Calculated properties

With LDA on r2SCAN+rVV10 geometries, we obtain for a shorted Hf0.5Zr0.5O2-based FeCAP (Pca21 phase, (001) orientation) with CoSi2(001) electrodes terminated by silicon (8 cation planes thick, ordered alloy, fluorite-type CoSi2 strained to fit the film, abrupt single-domain model, polarization counted from cubic fluorite, with 1 O added for each outermost cation at its top interface, polarized toward the top interface) (remark: not checked against measurements; the electrode is strained by up to 5.1%; an electrode reconstructed) a shift of the top interface's electron barrier from the stoichiometric interface's of -0.32 eV. Calculations on a H–Zn defect pair (H_i–Zn_Ga) in monoclinic gallium oxide (charge +1, spin 1/2, on the Ga site with 4 O at a mean 1.84 Å, about C1 symmetry, nucleus: Ga with 4 O at 1.82 to 1.87 Å, 3.25 Å from the atom with the most spin) with PBEsol on HSE06 geometries (remark: the isotropic part lacks core polarization) yield an isotropic ⁶⁹Ga hyperfine coupling a of -25.6 MHz and an axial ⁶⁹Ga hyperfine coupling b (A∥ = a + 2b) of 0.74 MHz. With RPBE on r2SCAN geometries, we obtain for Fe diffusion via vacancies in tantalum hemicarbide (Ta2C) in P-3m1, trigonal (substituting for Ta, as a complex with a vacant Ta site) (remark: the same calculation in r2SCAN missed its lab check) an activation energy of diffusion at a fixed vacancy concentration of 2.32 eV. Calculations on a Ti–O defect pair (Ti_Al–O_N) in aluminum nitride (AlN) (charge 0, spin 1, about Cs symmetry, nucleus: O with 3 Al at 1.86 to 1.89 Å and 1 Ti at 2.16 Å, part of the defect, 2.16 Å from the atom with the most spin) with HSE yield a principal ¹⁷O hyperfine value (smallest in size) of -0.58 MHz, a principal ¹⁷O hyperfine value (middle in size) of -1.33 MHz, a principal ¹⁷O hyperfine value (largest in size) of 4.18 MHz and a core-polarization part of the isotropic ¹⁷O hyperfine coupling of 1.32 MHz. With PBEsol on rescaled r2SCAN geometries, we obtain for an isolated [0001] nanowire with a diameter of 0.62 nm, made of Al3Pt2 in P-3m1, trigonal (10-atom Al6Pt4 repeat unit) (remark: this method missed its lab check on elements' work functions; counted from a Fermi level inside its gap) a work function of 4.39 eV. With r2SCAN on r2SCAN+rVV10 geometries, we obtain for a C atom (in C7H9; bonded to H and 2 C, and to Ir of the surface; one of 2 alike) of the adsorbed product of the step Ru(EtCp)2 → Ru(EtCp)* + EtCp* on Ir(111)-(2×2) with 0.25 ML of O in fcc sites (adsorbate coverage of 0.98 per nm²) (remark: the product may have lower forms) a Bader charge of C (ground state) of -0.07 e, a Bader charge of C (with the core hole, counting its charge) of -1.15 e, an adsorbate's gain of Bader electrons with the core hole (which overstates the charge transfer) of 0.88 and a range of the initial-state C 1s shifts over the like atoms (highest less lowest) of 0.13 eV. With ωB97M-V//ωB97X-D3(BJ), we obtain for the ReHCl4···SiHCl3 product complex formed by gas-phase ligand exchange between ReCl5 and SiH2Cl2 (triplet state) (remark: not checked against measurements; strong spin-orbit coupling is left out) an enthalpy at 298 K relative to the separated reactants of -49.0 kJ/mol. Calculations on a single Zr adatom at an A step (with a square microfacet) of Cu(111) with transition-state theory on RPBE with r2SCAN+rVV10's prefactor (remark: the same calculation in r2SCAN+rVV10 missed its lab check on barriers; the adatom is metastable, as it's lower once it enters or rearranges the surface; only a scale, as the barrier is under 3 kT) yield a rate per path of hopping on the terrace (25 °C) of 3.1e+11 s⁻¹, a rate per path of hopping on the terrace (100 °C) of 4.4e+11 s⁻¹, a rate per path of hopping on the terrace (250 °C) of 6.4e+11 s⁻¹ and a rate per path of hopping on the terrace (400 °C) of 7.9e+11 s⁻¹. With ωB97M-V//r2SCAN+rVV10, we obtain for the etch step (*F)(*PF)GaF2 → the surface without it + GaF3(g) (GaF3 leaving; once the site has reacted with 3 F2) on bare GaP(110) (1.25 nm² cell) (remark: not checked against measurements; it's only for a move to another site; the saddle may be that of another motion) an activation barrier of 0.68 eV, a reverse barrier (from the adsorbed products) of 0.72 eV and an overall barrier (largest rise from any state to a later one, desorption included) of 1.86 eV. Calculations on an In atom (bonded to 5 O and 1 H; to 6 O without the defect; 1.95 Å from the defect) at an O vacancy holding two H (charge 0; as two H on metals; the missing O was bonded to 1 In and 2 Ga; nearest metals Ga at 2.1 Å, In at 2.1 Å, Ga at 2.4 Å, Ga at 3.2 Å and In at 3.7 Å) in amorphous In-Ga-Zn-O (In:Ga:Zn = 3:2:1) with r²SCAN (remark: not checked against measurements; a learned potential made the glass; with the core hole its sign may differ) yield an initial-state In 1s binding-energy shift (relative to its element's mean in the defect-free film) of 0.77 eV and an initial-state In 1s binding-energy shift (relative to the same atom without the defect) of 0.43 eV. Calculations on an O atom (bonded to 1 Ga and 3 Zn; 2.36 Å from the defect) at an O vacancy holding one H (charge -1; as H on metal; the missing O was bonded to 1 Ga and 2 Zn; nearest metals Zn at 1.5 Å, Ga at 1.6 Å, Zn at 1.9 Å, Ga at 3.2 Å and Zn at 3.2 Å) in a-Ga-Zn-O (cation ratio Ga:Zn = 1:2) with r²SCAN (remark: not checked against measurements; a learned potential made the glass; metals trap two of the electrons, and in HSE06 such forms are almost never as stable as charge +1; without the cell's charged background, about 0.2 eV higher per unit of positive charge; with the core hole its sign may differ) yield an initial-state O 1s binding-energy shift (relative to its element's mean in the defect-free film) of -0.24 eV and an initial-state O 1s binding-energy shift (relative to the same atom without the defect) of 0.00 eV. With RPBE//rev-vdW-DF2, we obtain for hydrogen loss from adsorbed CH2CN (CH2CN* → CHCN* + H*) on the Ni/Si-terminated NiSi(010) slab with bulk axes b < a < c (remark: not checked against measurements) a reaction energy (each species adsorbed separately) of 0.34 eV. Calculations on a Mo–Mg defect pair (Mo_In–Mg_In) in bixbyite indium oxide (q = +2, In sites with In–O = 2.18 Å (×6) and In–O = 2.13–2.23 Å (×6), respectively) with r²SCAN yield a Bader charge of In (one atom 4.3 Å from the defect's centre) of 1.93 e, a Bader charge of In (one atom 4.4 Å from the defect's centre) of 1.93 e and a Bader charge of In (one atom 4.9 Å from the defect's centre) of 1.93 e. With PBEsol on r2SCAN+rVV10 geometries, we obtain for a freestanding HfO2 membrane with (101) faces and 8 cation layers, derived from the polar oIII polymorph (Pca2_1) (polar axis [001], HCl-covered surfaces (3 HCl/36 Å² each)) (remark: not checked against measurements) an energy of the crystal that it was cut from relative to the bulk monoclinic (P21/c) phase of 60.0 meV per cation. Calculations on the reaction Ni(CH2CHCH2)2(g) + H2(g) → Ni(s) + 2 CH3CHCH2(g) with RPBE//rev-vdW-DF2 (remark: this method missed its lab check, putting depositions too far uphill) yield an electronic reaction energy of -1.68 eV, a reaction free energy with each gas at 1 bar (200 °C) of -1.75 eV, a reaction free energy with each gas at 1 bar (300 °C) of -1.80 eV and a reaction free energy with each gas at 1 bar (400 °C) of -1.85 eV. Calculations on the model's 6 O atoms bonded to two Al and one Ga in the amorphous Al2O3 in a stack of amorphous Al2O3 on an amorphous InGa3Zn2O8 substrate with PBEsol on HSE06 geometries (remark: atoms' shifts narrowly missed their lab check; one small model of the interface) yield a mean initial-state O 1s binding-energy shift (relative to the mean line inside the amorphous Al2O3) of 0.50 eV, a lowest initial-state O 1s binding-energy shift (relative to the mean line inside the amorphous Al2O3) of -0.07 eV and a highest initial-state O 1s binding-energy shift (relative to the mean line inside the amorphous Al2O3) of 1.02 eV. With HSE, we obtain for Cd on Y's site in rhombohedral YOF in R-3m (remark: this charge state isn't settled) a distance from the Cd atom to its nearest neighbour, F (charge +2) of 2.21 Å and a displacement of the Cd atom from the lattice site (charge +2) of 0.54 Å. Calculations on the first reaction intermediate formed when H3PO4 breaks the Si-N bond of SiF3-NHCH3 (a model cluster for SiCN) in water (3 further explicit waters, etchant at 1 mol/L, associative path; at this point: adduct) with B3LYP-D4/C-PCM yield a Si-N distance (bond to the leaving group) of 1.729 Å, a Si-O distance (new bond) of 1.716 Å and an angle between the new bond and the bond to the leaving group of 121 degrees. With r2SCAN+rVV10, we obtain for the reaction Si-O + HCl → Si-Cl + H-O of one molecule with one Si-O bond in SiOCN (amorphous, 11 at% H, model formula Si40O40N18C10H14) (reactant geometry with the molecule by one typical bond, r(Si–O) = 1.6 Å, θ(Si–O–Si) = 142°, CN(attacked Si) = 4 O, CN(leaving O) = 2 Si) (remark: the glass is a bond-switching model) a distance from the attacked Si to the leaving O of 1.62 Å, a distance from the attacked Si to the molecule's Cl of 4.09 Å, a distance from the molecule's Cl to the transferred H of 1.30 Å and a distance from the leaving O to the transferred H of 1.75 Å. Calculations on one impact of a neutral 15 eV Ar atom on clean TiN(100) (incident normally, aim point 0.1 Å from the uppermost atom, N, path passing top-level N at 0.10 Å and Ti 2.2 Å below the top at 0.10 Å, slab at 0 K, depth is distance below the host's highest atom, negative above it) with r2SCAN molecular dynamics (remark: one trajectory, not a mean) yield a gain in potential energy (at 204 fs) of 4.91 eV. With r2SCAN+rVV10, we obtain for α-quartz SiO2(10-10) with 7.6 vicinal silanols per nm², after adsorbing 4.6 HF per nm² (1.31 nm² slab cell) (remark: from a provisional projection) a mean H-O ICOHP (added H bonded to 1 O) of -8.79 eV and a mean H-O bond order ICOBI (added H bonded to 1 O) of 0.71. Calculations on an isolated Zn adatom on a 1T-PtSe2 monolayer (unreacted with the surface) with r2SCAN+rVV10 (remark: this method missed its lab check) yield a binding energy against the free atom (positive if bound) of 0.34 eV. Calculations on •Ge(Ge)_3 with added OH near the interface between Al2O3 and Ge(001) (0.3 Å into the germanium from its upper (001) interface with Al2O3 (interface 1)) with HSE (remark: one site in one model; includes a wider rearrangement of the stack; the site was built around H, so may be tight; a lower structure may be missing; the passivant also bonds to other atoms; not checked against measurements) yield a binding energy (positive if bound) relative to a free OH radical (Fermi level at the VBM of Ge) of 2.31 eV, a binding energy (positive if bound) relative to a free OH radical (Fermi level at mid-gap of Ge) of 2.64 eV and a binding energy (positive if bound) relative to a free OH radical (Fermi level at the CBM of Ge) of 2.98 eV. With LAK on r2SCAN geometries, we obtain for a Ga atom (neighbours O at 1.84, 1.89 and 1.95 Å; nearest metal In at 2.97 Å; 1.75 Å from the defect) with the most spin in its sphere at an O vacancy with one H 2.0 Å away (charge 0; as H on metal; the missing O was bonded to 1 In, 1 Ga and 1 Zn; the metals nearest to the vacant site are Ga at 1.7 Å, In at 2.3 Å, Zn at 2.6 Å, Zn at 2.9 Å and Ga at 3.4 Å) in amorphous In-Ga-Zn-O (In:Ga:Zn = 2:1:1) (remark: not checked against measurements; a learned potential made the glass; the isotropic part lacks core polarization; this form is never the stable one in HSE06) an isotropic ⁶⁹Ga hyperfine coupling of 2665 MHz, a principal ⁶⁹Ga hyperfine value (smallest in size) of 2586 MHz, a principal ⁶⁹Ga hyperfine value (middle in size) of 2587 MHz and a principal ⁶⁹Ga hyperfine value (largest in size) of 2823 MHz. Calculations on vtms adsorbed on Al/Cu-terminated η2-CuAl(001) (axes b < c < a) (vtms: vinyltrimethylsilane, SiC5H12) with rev-vdW-DF2 (remark: this method missed its lab check) yield an adsorption energy (negative if bound) of -1.67 eV and a formation energy (against CH4(g), SiH4(g) and H2(g)) of 1.47 eV. Calculations on a Ga atom (bonded to 5 O at 1.86 to 2.08 Å) in a-In-Ga-O (cation ratio In:Ga = 1:1) (quenched structure 8, no defects) with HSE06 on r2SCAN geometries (remark: such values missed their lab check; a learned potential made the glass) yield a quadrupole coupling C_Q of ⁷¹Ga of -20.5 MHz. With r2SCAN+rVV10, we obtain for the reaction Si-O + H2S → Si-SH + H-O of one molecule with one Si-O bond in bridged organosilica glass (SiCOH) with 25% CH2 and 75% O bridges (simulated as Si32C16O48H32) (product of the attack on Si with 3 O and 1 C neighbours, at one 1.63 Å bond chosen for a low-lying transition state, the departing O joined to 2 Si at 138° to the bond) (remark: the glass is a bond-switching model) a distance from the attacked Si to the leaving O of 3.87 Å, a distance from the attacked Si to the molecule's S of 2.11 Å, a distance from the molecule's S to the transferred H of 2.07 Å and a distance from the leaving O to the transferred H of 0.98 Å. Calculations on the reaction SiH2I2* → SiHI2* + H* on Ni-terminated δ-Ni2Si(100) (axes b < a < c) precovered with 22.9 Ni per nm² (1.05 nm² cell) with harmonic transition-state theory on optB88-vdW//rev-vdW-DF2 (remark: the same calculation in rev-vdW-DF2 missed its lab check on clean surfaces' barriers; the saddle is mainly another motion than the bond's breaking; further bonds break past the saddle) yield a log10 of the reaction probability per collision from the gas (300 °C) of 0.0. Calculations on the reaction RuCp2* → Ru(cyclo[CCHCHCHCH])(Cp)* + H* on Al/Ru-terminated RuAl(110) with RPBE//rev-vdW-DF2 (remark: this method puts whole depositions too far uphill; an adsorbate's ring lies on the surface, and has nearly left its metal) yield a reaction energy (each species adsorbed separately) of -1.08 eV. With LAK on r2SCAN+rVV10 geometries, we obtain for Cd-doped γ-InSe (space group R3m), 2% Cd on the In sublattice, 3.4×10²⁰ cm⁻³ (bulk vdW solid, neutral dopant array, site coordinated by 3 Se plus 1 In in the upper half of the layer (z), undoped-host lattice parameters from r2SCAN+rVV10, site point group 3m, SOC off) (remark: not checked against measurements; another form is close in energy, and other methods may prefer it) a number of free holes per dopant of 1. Calculations on interstitial Be in TaN in P-6m2 with RPBE on r2SCAN geometries (remark: not checked against measurements) yield a solution energy (against bulk Be) of 3.12 eV. Calculations on an O–P defect pair (O_i–P_Si) in β-silicon nitride (net magnetization 1 μB (q = -2), 0 μB (q = -3), metastable geometry for q = -2) with HSE (remark: it has rearranged away from the named sites; one charge is never the lowest (negative U); such values missed their lab check) yield a relaxation energy (charge -2, from the geometry of charge -3) of 1.12 eV, a Huang Rhys factor (charge -2, from the geometry of charge -3) of 19, an effective phonon energy (charge -2, along the -2/-3 configuration coordinate) of 51 meV, a relaxation energy (charge -3, from the geometry of charge -2) of 1.38 eV, a Huang Rhys factor (charge -3, from the geometry of charge -2) of 23 and an effective phonon energy (charge -3, along the -2/-3 configuration coordinate) of 56 meV.